DFT results

TaIrZn2 (space group No. 119) was studied in mBEEF (remark: doubtful: it includes the strain energy of another functional's geometry), where its formation enthalpy equals -0.3 eV atom⁻¹.